crystal  space group  method  remark  mixing enthalpy with respect to C2/m MgSn2O3 and C2/m MgGe2O3 [meV per atom]
monoclinic SnMg2Ge3O6  Cm  HSE  doubtful: it includes the strain energy of another functional's geometry  15.50